DFT results

We ran r2SCAN molecular dynamics on one impact of a neutral 25 eV Ar atom on clean W(110) surface (incident along the normal, on a line that passes 0.87 Å from W at the top and 0.84 Å from W 2.1 Å below the top, slab at 0 K, at the moment of the greatest force on the projectile) (remark: one trajectory, not a mean) and found that its force acting on the projectile is 55.4 eV/Å, its distance between the projectile and the nearest W atom is 1.60 angstrom, its vertical distance of the projectile below the host's top atom (negative above it) is -1.24 angstrom and its Ek(projectile) is 6.94 eV.
When the gas-phase abstraction VOCl3 + SiH3 → VOCl2 + SiH3Cl is calculated with ωB97X-D3(BJ), the V–Cl interatomic distance for the bond that reacts in the first reactant is 2.12 angstrom, the Mayer bond index for the V-Cl bond that reacts in the first reactant is 1.12 and the V Hirshfeld charge (first reactant) is 0.45 e.
We ran r2SCAN+rVV10 on Ti-substituted Pca2₁ HfO2, 12.5% of cation sites (stress-free, Hf28Ti4O64 SQS supercell, one configuration) and found that its cell volume divided by the number of cation sites is 32.54 Å^3 and its average anion off-centering along the polar direction, relative to the fluorite sites is 0.281 angstrom.
We ran HSE06 (relaxed in HSE06) on one added water molecule (whole or as two hydroxyls) in amorphous In-Ga oxide (In:Ga = 2:1) (at a site beside a void where it rests at charge 0 as two hydroxyls, with O bonded to In at 2.16 Å, In at 2.20 Å, In at 2.46 Å, and O bonded to Ga at 2.07 Å, Ga at 2.09 Å, In at 2.38 Å, Fermi level at the conduction band minimum, against water vapour) (remark: a learned potential made the glass; not checked against measurements, and a related check on crystals missed; without dispersion; one site in one model) and found that its formation energy at charge 0 is -1.30 eV.
We ran ωB97X-D3(BJ) on gaseous Fe(CO)3(CNMe)⁺ (doublet, cation of: tricarbonyl(methyl isocyanide)iron) (remark: a ground state's spin is unsure) and found that its q_Hirshfeld(Fe) is 0.16 e, its minimum Hirshfeld charge on a single CO ligand is 0.15 e, its highest Hirshfeld charge on any carbonyl ligand is 0.17 e, its Hirshfeld charge on the methyl isocyanide ligand is 0.35 e, its Hirshfeld spin on Fe is 1.08 and its lowest spin population on any one carbonyl ligand from Hirshfeld analysis is -0.03.
We ran r2SCAN with HSE06 band edges on La-site P in A-type La2O3 (chemical potentials referenced to the elemental phases) (remark: not checked against measurements) and found that its formation energy (EF = Eg/2) is 3.12 eV and its ground-state defect charge for EF − EV = Eg/2 is 2 e.
When the reaction Mo(NH)I2* + H* → Mo(NH)I* + HI* on Mo/N-terminated β-Mo2N(001) is calculated with r2SCAN+rVV10//rev-vdW-DF2 (remark: the same calculation in rev-vdW-DF2 missed its lab check; the program warned about an electronic state; only an estimate, as no saddle converged), the activation barrier from reactants adsorbed at infinite separation is 2.29 eV.
We ran LAK on r2SCAN geometries on an In atom (bonded to 6 O; to 5 O without the defect; 3.50 Å from the defect) at interstitial H (charge -1; as H on metal; nearest metals In at 1.8 Å, Zn at 2.3 Å, Zn at 2.6 Å, Zn at 2.7 Å and In at 3.2 Å) in amorphous In-Zn mixed oxide with a molar In-to-Zn ratio of 1:1 (remark: such values missed their lab check, which had only other elements; a learned potential made the glass; usually not the lowest form at this charge) and found that its C_Q (e²qQ/h) of ¹¹⁵In is -300 MHz.
We ran HSE06 on N on O's site in a stack of amorphous SiO2 between W(110) electrodes with 1.8 more O per nm² (1.3 Å from the electrode's outer plane at interface 1, at a site bonded to 1 Si + 2 W, 8.8×10¹³ per cm²) (remark: one site in one model) and found that its electron transfer to the electrode from the defect (QTAIM/Bader), number of electrons is -0.39 and its nitrogen Bader charge is -1.84 e.
We ran ωB97M-V//ωB97X-D3(BJ) on the gas-phase dissociative electron attachment e⁻ + SiH3(hfac) → SiH2(hfac) + H⁻ (hfac: hexafluoroacetylacetonato) (remark: not checked against measurements) and found that its thermodynamic threshold energy at 0 K is 0.92 eV.
We ran transition-state theory on PBEsol with r2SCAN+rVV10's prefactor on a single palladium adatom on the clean (100) surface of silicon with a p(2×2) buckled-dimer reconstruction (remark: the same calculation in r2SCAN+rVV10 missed its lab check on barriers) and found that its adatom hop rate per path along the easy diffusion direction at 25 °C is 19 s⁻¹, its adatom hop rate per path along the easy diffusion direction at 100 °C is 3100 s⁻¹, its adatom hop rate per path along the easy diffusion direction at 250 °C is 990000 s⁻¹ and its adatom hop rate per path along the easy diffusion direction at 400 °C is 2.4e+07 s⁻¹.
When Ta [Im-3m] ([111] tensile test under a steady hydrostatic tensile preload of 2 GPa, otherwise free to deform, stress and strain zeroed after preloading) is calculated with RPBE (remark: past the first instability in r2SCAN), the true stress σ at a tensile strain of 35% is 25.7 GPa, the true stress σ at a tensile strain of 37.5% is 25.7 GPa and the true stress σ at a tensile strain of 40% is 25.1 GPa.
When Hf0.5Zr0.5O2:Ti (6.25 cat%) in the monoclinic P21/c phase (εxx = εyy = -2% referred to the polar phase's (111) plane, this phase's own lowest-energy orientation, one SQS realization, Hf15Zr15Ti2O64) is calculated with LDA (remark: not checked against measurements; the monoclinic phase is strongly distorted), the energy relative to the polar orthorhombic Pca2_1 film is 8.6 meV per formula unit.
When the aqueous etch step in which F⁻ breaks the Si-O bond of SiH3-OH (with 3 extra explicit water molecules and 1 M etchant, via an associative route) is calculated with ωB97M-V/C-PCM//B3LYP-D4 (remark: this method missed its lab check), the ΔG of the reactant complex vs. separated reactants (25 °C) is 17.7 kJ/mol, the Gibbs free energy change at 25 °C from the separated reactants to transition state 1 (Si-F bond-forming step) is 36.9 kJ/mol, the relative Gibbs energy of the intermediate adduct (25 °C, separated reactants taken as zero) is 20.8 kJ/mol and the ΔG of the product complex vs. separated reactants (25 °C) is 21.5 kJ/mol.
We ran r2SCAN+rVV10//rev-vdW-DF2 on the CCHCHCCCH2CH2CO* fragmentation step giving CCH2CH2CO* + CCHCHC* on an Ru(0001) slab (remark: not checked against measurements) and found that its ΔrE for separately adsorbed species is -0.73 eV.
When an In atom (with a share of the trapped electrons; neighbours O at 2.15, 2.17, 2.18, 2.22 and 2.29 Å; nearest metal In at 2.94 Å; 1.89 Å from the defect) at an O vacancy holding one H (charge -1; as H on metal; the missing O was bonded to 2 In and 2 Zn; nearest metals In at 1.6 Å, In at 1.9 Å, In at 2.5 Å, Zn at 2.5 Å and Zn at 2.8 Å) in amorphous In-Ga-Zn-O (In:Ga:Zn = 5:1:6) is calculated with LAK on r2SCAN geometries (remark: such values missed their lab check, which had only other elements; a learned potential made the glass; it may ionize in a larger cell; metals trap two of the electrons, and in HSE06 such forms are almost never as stable as charge +1; includes a lasting rearrangement of the glass), the C_Q (e²qQ/h) of ¹¹⁵In is 96 MHz and the ηQ is 0.65.
We ran a collision-limit estimate on PBE0-D3(BJ) on the gas-phase reaction [AlCl2Br]2 → 2 AlCl2Br (remark: not checked against measurements) and found that its log10 of an upper bound on the high-pressure rate constant in s⁻¹ at 200 °C is 4.7, its log10 of an upper bound on the high-pressure rate constant in s⁻¹ at 300 °C is 7.2 and its log10 of an upper bound on the high-pressure rate constant in s⁻¹ at 400 °C is 9.0.
When the reaction C5HF6O2* + H* → Hhfac at a full inhibitor layer of hexafluoroacetylacetone (enol) (bound by Hhfac + OH* → C5HO2F6* + H2O; 2.5 per nm²) on amorphous HfO2 surface with an OH density of 6.7 nm⁻² (lateral cell area: 1.19 nm²) is calculated with transition-state theory on ωB97M-V//r2SCAN+rVV10 (remark: r2SCAN+rVV10 missed its lab check on layers' densities and losses; one patch of a glass that a learned potential made), the log10 of the net rate per site in s⁻¹ at 150 °C, ignoring competing reactions is -9.8, the log10 of the net rate per site in s⁻¹ at 250 °C, ignoring competing reactions is -4.3, the log10 of the net rate per site in s⁻¹ at 350 °C, ignoring competing reactions is -1.0 and the log10 of the net rate per site in s⁻¹ at 450 °C, ignoring competing reactions is 1.1.
When SiH3N(C(CH3)(NCH3))(CH3)* on CoSi(100) (Co/Si termination) is calculated with rev-vdW-DF2 (remark: some starts fell apart, so it may be short-lived), the nearest-neighbour N_ads–Co_surf distance is 1.95 angstrom, the nearest-neighbour N_ads–Si_surf distance is 2.02 angstrom, the nearest-neighbour Si_ads–Co_surf distance is 2.18 angstrom, the shortest adsorbate-surface Si-Si bond length is 2.74 angstrom, the nearest-neighbour H_ads–Co_surf distance is 1.52 angstrom and the max. C-N bond length (adsorbate) is 1.49 angstrom.
We ran r2SCAN on the bcc Mo(110) / 3 atomic planes of O-terminated monoclinic MoO2(010) / bcc Mo(110) junction (bottom-to-top order, 12:3:12 commensurate interface supercell (surface cells per layer), max. strain 2.8%, layer-to-layer twist of close-packed rows 12°, then 12°) (remark: this method missed its lab check; an idealized interface; a layer is distorted or partly rebuilt; a lower structure may exist) and found that its adhesion energy per unit area at the upper Mo/MoO2 interface is 3.21 J/m².
When HfCl4 adsorbed on a full inhibitor layer of tris(dimethylamino)(methyl)silane (bound by SiMe(NMe2)3 + H* → SiC5H15N2* + C2H7N; 1.4 per nm²), less one molecule per cell, on amorphous SiO2 surface with an OH density of 4.1 nm⁻² (in-plane cell area 1.45 nm², pressure of the gas 10 Pa) is calculated with transition-state theory on ωB97M-V//r2SCAN+rVV10 (remark: not checked against measurements; one patch of a glass that a learned potential made; the slab has a lower form; with estimated vibrations), the log10(θ) at adsorption-desorption equilibrium for the intact molecule, 250 °C, reactions ignored is 0.0.
We ran r2SCAN-D4//ωB97X-D3(BJ) on the gas-phase dissociative electron attachment e⁻ + Si(CH2SiMe3)Cl3 → Si(CH2SiMe3)Cl2⁻ + Cl (remark: not checked against measurements) and found that its thermodynamic threshold energy at 0 K is 2.64 eV.
When the gas-phase reaction Al(N(CH3)2)2(MeCp) → AlH(N(CH3)2)(MeCp) + CH3NCH2 is calculated with optB88-vdW//PBE0-D3(BJ) (remark: the same calculation in ωB97M-V missed its lab check on main-group barriers), the single-step activation enthalpy at 298 K is 145.5 kJ/mol.
We ran RPBE on a regular Ge-O bond near the interface of GeO2 on Ge(001) (1.4 Å into the amorphous GeO2 from interface 1, total charge 0, reaction: Ge-O + HF → Ge-F + H-O) (remark: one path at one site in one model; may include a change elsewhere in the stack; the bonds that change differ from those named; not checked against measurements) and found that its final-state energy, EFS, with the bare neutral site and HF in the gas phase as the energy zero is 0.36 eV.
We ran HSE06 ΔSCF on r2SCAN+rVV10 geometries on an N atom (bonded to 2 H and N, and to Zn of the surface; donating an H bond to O; one of 2 alike) of intact adsorbed N2H4 on clean amorphous InGaZnO4 (coverage 0.86 × 10¹⁴ cm⁻²) (remark: not checked against measurements; one small patch, and a learned potential made the glass) and found that its chemical shift ΔEb of the nitrogen 1s binding energy relative to nitrogen bonded to 2 hydrogen atoms and to nitrogen in N2H4 vapour is 1.70 eV.
When the gas-phase dissociative ionization e⁻ + NHEt → C2H5 + NH⁺ + 2 e⁻ (parent molecule: ethylaminyl radical) is calculated with B2GP-PLYP-D3(BJ)//ωB97X-D3(BJ) (remark: not checked against measurements; a ground state's spin is unsure), the thermodynamic threshold energy at 0 K is 16.77 eV.
We ran r2SCAN+rVV10 on a free-standing (010) slab of monoclinic (P21/c) Hf0.5Zr0.5O2 with 6 cation layers (Hf and Zr on alternating planes, each surface covered with 4 H2O per 27 Å² cell) (remark: not checked against measurements; some molecules are loosely bound and turn easily; sensitive to the arrangement of H) and found that its average bond length of 3-fold coordinated O at the surface with the lower vacuum level is 2.10 angstrom, its avg. O Bader charge (bound to 3 cations, lower-E_vac face) is -1.31 e, its average bond length d of OH with 1 cation neighbor on the lower-vacuum-level side is 2.06 angstrom, its avg. Bader charge of 1-fold cation-coordinated OH on the slab face with lower E_vac is -0.67 e, its average bond length d of OH with 2 cation neighbors on the lower-vacuum-level side is 2.14 angstrom and its mean Bader charge on OH coordinated to 2 cations on the lower-vacuum-level side is -0.68 e.
We ran ωB97X-D3(BJ) on gaseous SiH(NHtBu)2⁻ (singlet, anion of: bis(tert-butylamido)hydridosilicon) and found that its zero-point energy is 7.752 eV.
When acetone adsorbed on fluorinated α-Al2O3(0001), with 15.3 bridging F per nm² (intact molecule, surface coverage 0.73 nm^-2) is calculated with r2SCAN+rVV10, the distortion energy of the surface on adsorption is 0.02 eV, the adsorbate strain energy (distortion/interaction analysis) is 0.00 eV, the E_int between the deformed adsorbate and surface is -0.36 eV and the Ec^nl contribution to E_ads is -0.22 eV.
We ran r2SCAN with half a core hole on an O atom (neighbours In at 2.09 Å (which has 5 O), In at 2.18 Å (5 O), In at 2.27 Å (5 O), In at 2.41 Å (5 O); 2.61 Å from the defect) at an O vacancy (charge 0; the missing O was bonded to 2 In and 1 Ga; nearest metals In at 1.6 Å, In at 1.8 Å, Ga at 2.8 Å, In at 3.2 Å and In at 3.9 Å) in amorphous In-Ga-Zn-O (In:Ga:Zn = 4:1:1) (remark: such values missed their lab check; a learned potential made the glass; includes a lasting rearrangement of the glass) and found that its oxygen K-edge absorption threshold shift ΔE relative to the same atom in the absence of the defect is -0.12 eV and its shift in the center of gravity of the O K-edge absorption relative to the same atom without the defect is -0.42 eV.
When gaseous InH(NH2)⁺ (singlet, cation of: amidohydridoindium) is calculated with ωB97X-D3(BJ) (remark: a structure keeps a stray imaginary mode), the central atom–ligand distance d(In–H) is 1.639 angstrom, the In–N distance is 1.916 angstrom and the angle H-In-N is 179 deg.
We ran rev-vdW-DF2 on the reaction CoO(tmeda)* → Co(tmeda)* + O* on Co(0001) (tmeda: tetramethylethylenediamine) (remark: this method missed its lab check) and found that its activation energy from the adsorbed reactant is 0.08 eV.